Calculated properties

| compound | symmetry | system | theory | result |
|---|---|---|---|---|
| intermetallic Ti4AgZn | P4/mmm | (110) surface, 6.2 Å film | BEEF-vdW | mean density of states in a window of roughly ±0.2 eV centred on E_F 1.638 states/eV per atom |
| Mn5Si3-type pentatitanium trisilicide | - | - | HSE06 | mean density of states in a window of roughly ±0.4 eV centred on E_F 0.415 states/eV per atom |
| TaCo2Al | Fm-3m | La substituting for Ta, 1 in 8 | PBEsol | mean density of states in a window of roughly ±0.4 eV centred on E_F 0.631 states/eV per atom; spin polarisation in the vicinity of the Fermi level 7.14 %; net μ_spin per cell 12.24 Bohr magnetons; largest local magnetic moment (spin contribution) 0.908 Bohr magnetons |
| rhodium platinum germanide RhPtGe | F-43m | Co substituting for Rh (Co_Rh), 1 in 8 | r²SCAN | energy of substitution 1.23 eV |